With r2SCAN, we obtain for C40 NbSi2 (space group P6222) a density of 5.67 g/cm³, an energy above competing phases of -124 meV/atom and a states at Fermi level of 0.34 per eV per atom. In experiments on NbSi2 (P6222), the density is 5.7 g/cm³ (hexagonal, 298 K). With r2SCAN, we obtain for Cs<sub>2</sub>PtH<sub>6</sub> (space group Fm-3m) a density of 4.29 g/cm³, an energy above competing phases of -97 meV/atom and a cohesive energy of 2.82 eV/atom. Calculations on Sn<sub>2</sub>SbS<sub>2</sub>I<sub>3</sub> (space group Cmc2<sub>1</sub>) with r2SCAN+rVV10 yield a density of 5.17 g/cm³, an energy above competing phases of 55 meV/atom and a cohesive energy of 2.95 eV/atom. Experiment gives Sn2SbS2I3 (orthorhombic, Cmcm) a density of 5.44 g/cm³ (X-ray density). Calculations on La<sub>2</sub>AsTe (space group R-3m) with r2SCAN yield a density of 6.24 g/cm³, a cohesive energy of 5.15 eV/atom and a states at Fermi level of 0.453 per eV per atom. With r2SCAN+rVV10, we obtain for LaAgAs<sub>2</sub> (space group Imm2) a density of 7.32 g/cm³, a cohesive energy of 4.34 eV/atom and a states at Fermi level of 0.133 per eV per atom. Calculations on CsLaTe<sub>2</sub> (space group R-3m) with r2SCAN yield a density of 4.98 g/cm³, an energy above competing phases of -104 meV/atom and a cohesive energy of 4.06 eV/atom. With r2SCAN+rVV10, we obtain for Rb2MnBr5 (space group P4/mmm) a density of 3.77 g/cm³, an energy above competing phases of 22 meV/atom and a cohesive energy of 3.06 eV/atom. With r2SCAN, we obtain for O1-CoO2 (space group P-3m1) a density of 4.92 g/cm³ and a cohesive energy of 4.47 eV/atom. Calculations on Co<sub>6</sub>PdPt (space group P6<sub>3</sub>/mmc) with r2SCAN yield a density of 11.33 g/cm³, an energy above competing phases of 29 meV/atom, a cohesive energy of 4.80 eV/atom and a states at Fermi level of 0.60 per eV per atom. With r2SCAN+U, we obtain for TlNiCl<sub>3</sub> (space group P6<sub>3</sub>/mmc) a density of 5.08 g/cm³ and an energy above competing phases of -15 meV/atom. With r2SCAN+rVV10, we obtain for Cs<sub>2</sub>AgHgCl<sub>6</sub> (space group I4/mmm) a density of 4.51 g/cm³ and a cohesive energy of 2.78 eV/atom. Calculations on HfNbPt<sub>2</sub> (space group Amm2) with r2SCAN yield a density of 15.33 g/cm³, an energy above competing phases of 111 meV/atom, a cohesive energy of 6.89 eV/atom and a states at Fermi level of 0.43 per eV per atom. Calculations on Y<sub>2</sub>CuBr (space group R-3m) with r2SCAN yield a density of 5.26 g/cm³, an energy above competing phases of 106 meV/atom, a cohesive energy of 4.12 eV/atom and a states at Fermi level of 0.81 per eV per atom. With r2SCAN, we obtain for TaB3 (space group C2/m) a density of 10.34 g/cm³, a cohesive energy of 7.10 eV/atom and a states at Fermi level of 0.232 per eV per atom. With r2SCAN, we obtain for cubic Laves phase YbAl<sub>2</sub> a density of 6.29 g/cm³, an energy above competing phases of -58 meV/atom, a cohesive energy of 3.56 eV/atom and a states at Fermi level of 0.82 per eV per atom. In the lab, it shows a density of 6.168 g/cm³ (X-ray density). Calculations on Y<sub>3</sub>Ni<sub>2</sub>Ge<sub>3</sub>Si (space group I4<sub>1</sub>md) with r2SCAN yield a density of 6.10 g/cm³, an energy above competing phases of 92 meV/atom, a cohesive energy of 5.00 eV/atom and a states at Fermi level of 0.49 per eV per atom.